Simulation summary

According to DFT (r2SCAN), CaMg2In (space group Pmmn) has an unscreened intraband plasma energy of 3.75 eV, a minimum unscreened plasma energy over polarizations of 3.23 eV, a lowest plasmon frequency of 10.84 eV, a Q_LSP (−ε′/ε″) at 633 nm of 0.42, a solar absorptance of an opaque sample of 35 % and a visible transmittance T_vis at a film thickness of 10 nm of 21 %. At the r2SCAN+rVV10 level, C17H16O5 (space group P-1) shows an electron DOS effective mass of 14 m_0, a N_c at room temperature of 1.4e+21 cm^-3, an energy offset of the second conduction band from the first of 0.20 eV, a hole mass of 22 m_0, a density-of-states mass m_d* for holes of 9.5 m_0 and a VB effective density of states at room temperature of 7.4e+20 cm^-3. At the DFT (r2SCAN) level, La2YRhAl3Si2 (space group Amm2) shows a L* (CIELAB colour) of 77, a CIELAB a* (+ red, − green) of 0.00, a CIE b* of 3 and a CIELAB chroma C* of 3. According to hybrid DFT (HSE06), K5US5 (space group C2/m) has a calculated E_g^dir of 2.61 eV. At the DFT (r2SCAN) level, Cu3VTe3S (space group R3m) shows a bulk elastic modulus of 38 GPa. At the r2SCAN+rVV10 level, Zn(NO3)2 (space group R3) shows an elastic constant C11 of 123 GPa, an elastic constant C12 of 40.4 GPa, an elastic constant C13 of 6.6 GPa, an elastic constant C33 of 53.8 GPa, an elastic constant C44 of 6.9 GPa and an elastic constant C14 of 0.2 GPa. According to DFT (r2SCAN), Mg12AgIn3 (space group P4/mmm) has a volume-normalised absorption cross-section of a small spherical particle in water over 400–700 nm of 7.5 μm²/μm³ and a volume-normalised absorption cross-section of a small spherical particle in water over 700–1350 nm of 1.6 μm²/μm³. According to DFT (r2SCAN), NpHS (space group P-6m2) has a VB1–VB2 splitting in the spin channel of the VBM of 0.17 eV. At the hybrid DFT (HSE06) level, K2AgNiCl6 (space group I4/m) shows a max abs(m) in Ni atomic spheres of 1.62 μB and a max abs(m) in Ag atomic spheres of 0.35 μB. According to DFT (r2SCAN), Sc2MgGa (space group Fm-3m) has a Sc 3d partial density of states at the Fermi level per eV per Sc atom of 1.09, a Ga 4s partial density of states at the Fermi level per eV per Ga atom of 0.001 and a Ga 4p partial density of states at the Fermi level per eV per Ga atom of 0.042. At the DFT (r2SCAN) level, Mg3AgAl3Ge2 (space group P-62m) shows an unscreened intraband plasma energy of 4.32 eV, a lowest plasmon frequency of 14.84 eV, a solar absorptance of an opaque sample of 39 %, a visible transmittance T_vis at a film thickness of 10 nm of 12 %, a spectral width of the indefinite-permittivity range of 0.00 eV and an avg. Im ε_inter for λ from 800 to 2500 nm of 26. According to r2SCAN+U+rVV10, K2TlCrCl6 (space group P21/c) has an electron DOS effective mass of 12 m_0, a N_c at room temperature of 1e+21 cm^-3, an energy of the next same-spin conduction band above the lowest conduction band of 0.00 eV, a hole mass of 6.3 m_0, a density-of-states mass m_d* for holes of 9.4 m_0 and a VB effective density of states at room temperature of 7.2e+20 cm^-3. At the DFT (r2SCAN) level, NiScPa2S5 (space group Cmc2_1) shows a Drude plasma frequency of 1.47 eV, a v_F,rms of 1.87 ×10⁵ m/s, an interconnect figure of merit ρλ of 46.3 ×10⁻¹⁶ Ω m², a lowest plasma frequency ω_p of 0.58 eV, a Drude plasma energy (maximum over directions) of 2.19 eV and a ρλ product along the best axis of 21.9 ×10⁻¹⁶ Ω m². According to DFT (r2SCAN), NbNiB3 (space group Cmcm) has an electronic density of states at the Fermi level N(E_F) of 0.45 per eV per atom. According to DFT (r2SCAN), CoNiIr (space group Imm2) has a mean Bader effective charge Q_B of Co of 0.40 e, a mean Bader effective charge Q_B of Ni of 0.15 e and a mean Bader effective charge Q_B of Ir of -0.55 e. At the r2SCAN+U level, Sr4NiCoFe2O12 (space group Cm) shows a Sr 4d partial density of states at the Fermi level per eV per Sr atom of 0.009, a Ni 3d partial density of states at the Fermi level per eV per Ni atom of 0.11, a Co 3d partial density of states at the Fermi level per eV per Co atom of 0.12, a Fe 3d partial density of states at the Fermi level per eV per Fe atom of 0.10 and an O 2p partial density of states at the Fermi level per eV per O atom of 0.29. According to DFT (r2SCAN), CoPdPt2 (space group P4/mmm) has a m(Co) of 2.27 μB, a m(Pd) of 0.23 μB and a m(Pt) of 0.37 μB. At the r2SCAN+SOC level, (H3O)Br·2H2O (space group P1) shows a spin splitting ΔE_VB of 6 meV and a CB spin splitting of 0.00 meV. According to DFT (r2SCAN), SrIrIn2 (space group Cmcm) has an interband contribution to ε_2 at 0.5 eV of 42, an interband contribution to ε_2 at 0.75 eV of 31, an interband contribution to ε_2 at 1 eV of 26, an interband contribution to ε_2 at 1.25 eV of 22, an interband contribution to ε_2 at 1.5 eV of 18 and an interband contribution to ε_2 at 2 eV of 13. According to hybrid DFT (HSE06), C9H13N3OSSn (space group P2_1) has a calculated band gap E_g of 3.03 eV. According to r2SCAN+rVV10, K2TiP2 (space group Ibam) has a mean Bader effective charge Q_B of K of 0.78 e, a mean Bader effective charge Q_B of Ti of 1.56 e and a mean Bader effective charge Q_B of P of -1.56 e. At the DFT (r2SCAN) level, MnCuAu4 (space group P4/mmm) shows a magnitude of the Mn spin magnetic moment with spin-orbit coupling of 4.16 μB. At the r2SCAN+U level, Cu17Mg7O24 (space group Pmm2) shows an energy above the hull (EAH) of 27 meV atom⁻¹ and a volumetric mass density of 5.70 g/cc. According to DFT (r2SCAN), NiPtZn2 (space group Fm-3m) has a mean Bader effective charge Q_B of Ni of 0.02 e, a mean Bader effective charge Q_B of Pt of -1.02 e and a mean Bader effective charge Q_B of Zn of 0.50 e. At the hybrid DFT (HSE06) level, BaYGe4N7 (space group P63mc) shows a calculated E_g^dir of 2.84 eV and a calculated band gap in the presence of spin-orbit coupling of 2.84 eV. According to hybrid DFT (HSE06), BaPd2F6 (space group I4/mmm) has a calculated band gap E_g of 2.61 eV. According to DFT (r2SCAN), CaIr2GaSi (space group P4/nmm) has an avg. Im ε_inter for λ from 800 to 2500 nm of 35. According to r2SCAN+rVV10, NH4N2SO2F5 (space group P2_1/m) has a nearest-neighbour bond length d(N–H) of 1.02 angstrom, a nearest-neighbour bond length d(N–O) of 1.24 angstrom, a NN N–N separation of 1.31 angstrom and a nearest-neighbour bond length d(S–F) of 1.59 angstrom. At the DFT (r2SCAN) level, Hf2Zr3N4 (space group P-3m1) shows an electronic density of states at the Fermi level N(E_F) of 0.45 per eV per atom. At the DFT (r2SCAN) level, Pd5Cu5B2 (space group F-43m) shows an unscreened intraband plasma energy of 3.17 eV, a Q_LSP (−ε′/ε″) at 633 nm of 0.40, a solar absorptance of an opaque sample of 36 %, a visible transmittance T_vis at a film thickness of 10 nm of 24 % and an avg. Im ε_inter for λ from 800 to 2500 nm of 45. According to hybrid DFT (HSE06), BaSrSi (space group P4/nmm) has a calculated band gap E_g of 0.28 eV. According to DFT (r2SCAN), Mg3PdPt2 (space group P4/mmm) has a principal component of the electric field gradient at the palladium site of 6.69 ×10²¹ V/m², an asymmetry parameter of the electric field gradient at Pd of 0.00, an abs(C_Q) for Pd of 107 MHz and a highest zero-field quadrupole resonance frequency of the Pd nuclei of 32.0 MHz.